Calculated properties

| Crystal | Symmetry | System | Method | Result | experiment |
|---|---|---|---|---|---|
| hexagonal MnCoGe | - | (11-20)-oriented surface, t_film = 6.1 Å | DFT-PBE | work function 4.6 eV | - |
| MgTiO3 | C2/m | (100) surface, 12.7 Å film | DFT-PBE | E_vac − E_VBM 7.6 eV | - |
| tantalum pentoxide | Cmmm | (010)-oriented surface, t_film = 6.6 Å | DFT-PBE | electron affinity 3.7 eV | Ta2O5 (phase not stated): electron affinity 3.3 eV |
| Nb2AsP | Imm2 | (010)-oriented surface, t_film = 3.4 Å | DFT-PBE | mean NN distance 2.450 Å; film thickness measured between the outermost atomic centers 4.823 Å; shortest interatomic distance 2.412 Å | - |
| ScGaZnO4 | R3m | Cd_Sc, substituted fraction x = 1/4 | DFT-PBEsol | total spin magnetic moment of the cell 0.998 μ_B; largest atomic spin magnetic moment 0.120 μ_B | - |
| Mo3CrN4 | P-6m2 | (11-20)-oriented surface, t_film = 5.6 Å | PET-OMat-S (machine-learned potential) | surface energy per unit area 1.9 J/m2 | - |
| Ge2STe | Cm | (010)-oriented surface, t_film = 4.0 Å | HSE06@PBE | calculated band-gap energy 1.7 eV | - |
| alpha-quartz silica | - | (0001)-oriented surface, t_film = 10.9 Å | PW91 | E_vac − E_VBM 8.4 eV | SiO2 (amorphous): ionisation energy 9.4 eV |